Calculated properties

According to transition-state theory on rev-vdW-DF2//r2SCAN+rVV10, the reaction O-H* + SiMe2(nOct)(NMe2) → O-SiMe2(nOct)* + HNMe2 (SiMe2(nOct)(NMe2) = (dimethylamino)dimethyl(octyl)silane) on amorphous HfO<sub>2</sub> with 6.7×10¹⁴ OH/cm² (2.39 nm² surface unit cell, gas-phase pressure of 10 Pa) (remark: this method missed its lab check on sticking probabilities; a lower path may exist; one patch of a glass that a learned potential made) has a log k<sub>b</sub> (base 10, backward reaction, s⁻¹) at 250 °C of -3.9 and a log10 of the reactive uptake coefficient at 250 °C of -10.5.
At the transition-state theory on rev-vdW-DF2//r2SCAN+rVV10 level, bis(acetylacetonato)dicarbonylruthenium adsorbed on a full inhibitor layer of bis(dimethylamino)dimethylsilane (bound by SiMe2(NMe2)2 → SiC4H12N* + C2H6N*; 1.1 per nm²) on bare TiN(100) slab (simulation cell cross-section 1.78 nm²) (remark: not checked against measurements; with estimated vibrations) shows an Arrhenius activation energy for molecular desorption (250 °C) of 0.95 eV, a log10 of the rate coefficient for molecular desorption in s⁻¹ at 150 °C of 10.8 and a log10 of the rate coefficient for molecular desorption in s⁻¹ at 250 °C of 12.9.
According to transition-state theory on optB88-vdW//r2SCAN+rVV10, the reaction C4H9S* → C4H9* + S* at a full inhibitor layer of butanethiol (bound by BuSH → C4H9S* + ½ H2; 5.7 per nm²) on bare Ru(0001) (1.57 nm² cell) (remark: r2SCAN+rVV10 missed its lab check on layers' densities and losses; the loss may only thin the layer; the product can fall back, so it assumes a further step that takes 1 s; the products may lie far above their lowest places; with estimated vibrations) has a log₁₀ of the net reaction rate per surface site (s⁻¹) at 150 °C, side reactions ignored of -2.2, a log₁₀ of the net reaction rate per surface site (s⁻¹) at 250 °C, side reactions ignored of -1.9 and a log₁₀ of the net reaction rate per surface site (s⁻¹) at 350 °C, side reactions ignored of -1.6.
At the optB88-vdW//r2SCAN+rVV10 level, (cyclopentadienyl)tris(dimethylamido)hafnium adsorbed on a full inhibitor layer of hexanethiol (bound by HexSH → C6H13S* + ½ H2; 6.1 per nm²) on clean W(110) (simulation cell cross-section 1.48 nm²) (remark: not checked against measurements) shows a molecular adsorption energy (negative if bound) of -0.77 eV.
According to transition-state theory on optB88-vdW//r2SCAN+rVV10, the reaction Ru(PhEt)(Et-chd) → Ru(PhEt)* + Et-chd* (Ru(PhEt)(Et-chd) = (1-ethyl-1,4-cyclohexadiene)(ethylbenzene)ruthenium) at a full inhibitor layer of acetylacetone (enol) (bound by Hacac → C5H7O2* + ½ H2; 2.7 per nm²) on clean Cu(111) (1.48 nm² surface unit cell, gas-phase pressure of 10 Pa) (remark: not checked against measurements; a spectator ligand has slipped on or left its metal; an unconfirmed saddle; the inhibitors move aside, over an unknown barrier; with estimated vibrations) has a base-10 logarithm of the unimolecular rate constant from the adsorbed state in s⁻¹ at 250 °C of -8.0.
According to r2SCAN+rVV10, tetrakis(dimethylamido)hafnium adsorbed on a full inhibitor layer of octylphosphonic acid (bound by OctPO3H2 + OH* → PC8H18O3* + H2O; 4.1 per nm²) on amorphous SiO<sub>2</sub> with 4.1×10¹⁴ OH/cm² (simulation cell cross-section 1.45 nm²) (remark: one patch of a glass that a learned potential made; the slab has a lower form) has a d(Hf_mol···H_inh), shortest of 3.14 Å, a h(Hf) of the precursor above the uppermost heavy atom of the unperturbed layer of 0.6 Å and a net Bader charge on the adsorbed molecule of 0.02 e.